DFT results

| Formula | Case | Functional | Remark | Result |
|---|---|---|---|---|
| (101)-oriented α-cristobalite SiO2 with a single-silanol surface concentration of 4.9 × 10¹⁴ cm⁻² | C atom (in C12H31GaN3; bonded to 3 H and C; C-C 1.51 Å) of reacted Ga(NEt2)3 (turned into C12H31GaN3 (with H from the slab, on O)), adsorbed at an areal density of 0.61/nm² | r2SCAN ΔSCF on r2SCAN+rVV10 geometries | not checked against measurements; other products may be lower | core-level C 1s binding-energy shift (relative to C bonded to 3 H and C in gaseous Ga(NEt2)3) 1.05 eV; initial-state part of the C 1s shift (relative to C bonded to 3 H and C in gaseous Ga(NEt2)3) 1.47 eV; final-state (screening) part of the C 1s shift (relative to C bonded to 3 H and C in gaseous Ga(NEt2)3) -0.42 eV |
| bare α-Al2O3 (0001) substrate | C atom (bonded to 3 H and N; one of 4 alike) of intact adsorbed SiMe2(NMe2)2, adsorbed at an areal density of 0.73/nm² | PBEsol ΔSCF on r2SCAN+rVV10 geometries | not checked against measurements; at best metastable, as a reacted form is lower | C 1s core-electron binding energy shift (ΔCEBE) from C with 3 H and one N as bonded neighbors in an isolated Me2Si(NMe2)2 molecule 0.33 eV |
| SiO2/4H-SiC(1-100) stack | C atom (bonded to 1 C at 1.51 Å and 3 Si at 1.94 to 1.98 Å; bonded to the added C; 1.1 Å into the 4H-SiC from the interface) at interstitial C (charge +1; spin moment 1 μB; 0.9 Å into the 4H-SiC from the interface) in a stack | HSE06 ΔSCF | atoms' shifts narrowly missed their lab check; one small model of the interface; the mean of any spin-split line; includes a wider rearrangement of the stack; atoms move off their sites | C 1s XPS chemical shift from the mean binding energy in the defect-free 4H-SiC interior 1.70 eV |
| monoclinic ZrO2(-111) hydroxylated to 4.5 bridged OH groups/nm² | C atom (in C9H24HfN3; bonded to 3 H and N; one of 3 alike) of the adsorbed product of the step O-H* + Hf(NEtMe)4 → O-Hf(NEtMe)3* + HNEtMe, adsorbed at an areal density of 0.75/nm² | PBEsol ΔSCF on r2SCAN+rVV10 geometries | not checked against measurements; the product may have lower forms | core-level shift of C 1s, referenced to C bonded to 3 H and N in isolated Hf(NEtMe)4, mean of 4 such atoms -0.50 eV |
| hydroxylated β-Ga2O3(010) (5.8 terminal OH/nm², 5.8 bridging OH/nm²) | C atom (in C2H3O2; bonded to 3 H and C) of the adsorbed product of the step OH* + AcOH → OAc* + H2O, adsorbed at an areal density of 0.73/nm² | HSE06 ΔSCF on r2SCAN+rVV10 geometries | not checked against measurements; the product may have lower forms | BE(C 1s) − BE(C 1s, C bonded to 3 H and C in AcOH gas) -0.84 eV |
| adsorbate-free Ru (0001) facet | C atom (in C4H9S; bonded to 2 H and 2 C; one of 2 alike) of reacted BuSH (split into C4H9S (on Ru) and H (on Ru)), adsorbed at an areal density of 0.99/nm² | PBEsol ΔSCF on r2SCAN+rVV10 geometries | not checked against measurements; other products may be lower | core-level C 1s binding-energy shift (relative to C bonded to 2 H and 2 C in gaseous BuSH, the lower in binding energy of 2 such, after adding the adsorbate-free surface's work function) -1.12 eV |
| surface-fluorinated (-111)-oriented monoclinic HfO2 (fluorine areal density 18.3 nm⁻²) | C atom (bonded to H and 2 C; one of 5 alike) of intact adsorbed aniline, adsorbed at an areal density of 0.76/nm² | PBEsol ΔSCF on r2SCAN+rVV10 geometries | not checked against measurements; the surface is metastable, as it has a lower form; a bond of the surface opens | C 1s XPS binding-energy shift w.r.t. C bonded to H and 2 C in gas-phase benzenamine, averaged over 5 such atoms 0.77 eV |
| adsorbate-free Ir (111) facet | C atom (in C6H14NSi; bonded to H, N and 2 C; one of 2 alike) of reacted SiH3(NiPr2) (split into C6H14NSi (on Ir) and 3 × H (on Ir)), adsorbed at an areal density of 0.98/nm² | RPBE ΔSCF on r2SCAN+rVV10 geometries | not checked against measurements; other products may be lower; the hole is probably overscreened in this small cell; a charge-transfer final state, so the main line may lie higher | core-level C 1s binding-energy shift (relative to C bonded to H, N and 2 C in gaseous SiH3(NiPr2), after adding the adsorbate-free surface's work function) -0.04 eV |
| clean C54-TiSi2(001) slab | C atom (in C2H6Al; bonded to 3 H and Al, and to Ti of the surface) of reacted AlHMe2 (split into C2H6Al (on Si and Ti) and H (on Si and Ti)), adsorbed at an areal density of 0.64/nm² | PBEsol ΔSCF on r2SCAN+rVV10 geometries | not checked against measurements; the thin slab distorts; the surface is metastable, as it has a lower form; other products may be lower | core-level C 1s binding-energy shift (relative to C bonded to 3 H and Al in gaseous AlHMe2, after adding the adsorbate-free surface's work function) -1.58 eV |
| clean β-Si3N4(0001) surface | C atom (bonded to 3 H and N; C-N 1.50 Å) of intact adsorbed Sn(NMe2)4, adsorbed at an areal density of 0.67/nm² | r2SCAN ΔSCF on r2SCAN+rVV10 geometries | not checked against measurements; the surface is metastable, as it has a lower form | shift in C 1s binding energy from that of C bonded to 3 H and N in tetrakis(dimethylamido)tin(IV) vapour -0.42 eV; initial-state C 1s binding-energy shift vs. C bound to 3 H and N in gas-phase TDMASn 0.84 eV; final-state contribution to the C 1s core-level shift vs. C bonded to 3 H and N in gas-phase Sn(NMe2)4 -1.26 eV |
| adsorbate-free Mo (110) facet | C atom (bonded to 3 H and O) of intact adsorbed Hf(MeCp)2Me(OMe), adsorbed at an areal density of 0.65/nm² | PBEsol ΔSCF on r2SCAN+rVV10 geometries | not checked against measurements; partly dissociated, with a bond stretched by over 18%; at best metastable, as a reacted form is lower | core-level C 1s binding-energy shift (relative to C bonded to 3 H and O in gaseous Hf(MeCp)2Me(OMe), after adding the adsorbate-free surface's work function) -0.62 eV |
| bare Cu(110) | C atom (in C6H5CoO; bonded to H, 2 C and Co, and to Cu of the surface; one of 2 alike) of the adsorbed product of the step CoCp(CO)2 → Co(C5H5)(CO)* + CO*, coverage 0.93 per nm² | r2SCAN ΔSCF on r2SCAN+rVV10 geometries | not checked against measurements; the product may have lower forms | core-level C 1s binding-energy shift (relative to C bonded to H, 2 C and Co in gaseous CoCp(CO)2, after adding the adsorbate-free surface's work function) -1.78 eV; initial-state part of the C 1s shift (relative to C bonded to H, 2 C and Co in gaseous CoCp(CO)2, after adding the adsorbate-free surface's work function) 0.74 eV; final-state (screening) part of the C 1s shift (relative to C bonded to H, 2 C and Co in gaseous CoCp(CO)2, after adding the adsorbate-free surface's work function) -2.52 eV |
| F/AlN(0001) at θ = 0.75 F per surface Al | C atom (bonded to 3 H and In; C-In 2.14 Å) of intact adsorbed InMe3, adsorbed at an areal density of 1.00/nm² | HSE06 ΔSCF on r2SCAN+rVV10 geometries | not checked against measurements; the slab has an unscreened polarization field; partly dissociated, with a bond stretched by over 18%; at best metastable, as a reacted form is lower; a bond of the surface opens | ΔEB(C 1s) relative to gas-phase TMIn (C bound to 3 H and In) 1.51 eV |
| (OH + H)/Si(100)-(2×1) (one pair per dimer, all OH on one side of the row) | C atom (in a molecule with no bond to the surface; bonded to 3 H and C) of intact adsorbed EtCOOH, adsorbed at an areal density of 0.85/nm² | r2SCAN ΔSCF on r2SCAN+rVV10 geometries | not checked against measurements; the surface is metastable, as it has a lower form; at best metastable, as a reacted form is lower | core-level shift of C 1s with respect to the C bonded to 3 H and C in gaseous propanoic acid -1.02 eV; initial-state part of the C 1s shift (relative to C bonded to 3 H and C in gaseous EtCOOH) 0.22 eV; final-state (screening) part of the C 1s shift (relative to C bonded to 3 H and C in gaseous EtCOOH) -1.24 eV |
| (0001) face of hexagonal-phase La2O3 after hydroxylation, with OH at an areal density of 10.0 nm⁻² | C atom (in C6H16N2Zr; bonded to 3 H and C; one of 2 alike) of the adsorbed product of the step O-H* + O-Zr(NEtMe)3* → (O)2Zr(NEtMe)2* + HNEtMe (earlier: Zr(NEtMe)4 binds at O-H and loses NEtMe as HNEtMe), adsorbed at an areal density of 0.83/nm² | r2SCAN ΔSCF on r2SCAN+rVV10 geometries | not checked against measurements; one of several forms of this termination; the surface is metastable, as it has a lower form; the product may have lower forms; a little less sure, as it converged slowly | ΔBE(C 1s) relative to the C bonded to 3 H and C in gaseous tetrakis(ethylmethylamino)zirconium -1.53 eV; final-state (screening) part of the C 1s shift (relative to C bonded to 3 H and C in gaseous Zr(NEtMe)4) -0.86 eV |
| bare Ge(100), with buckled dimers (p(2×2)) | C atom (in C6H18HfN3; bonded to 3 H and N; C-N 1.45 Å; one of 2 alike) of the adsorbed product of the step Hf(NMe2)3* → Hf(NMe2)2* + NMe2* (earlier: Hf(NMe2)4 dissociates at its bond to NMe2), coverage 0.78 per nm² | PBEsol ΔSCF on r2SCAN+rVV10 geometries | not checked against measurements; the product may have lower forms | core-level C 1s binding-energy shift relative to C bonded to 3 H and N in gaseous Hf(NMe2)4, a mean over 8 such atoms -0.50 eV |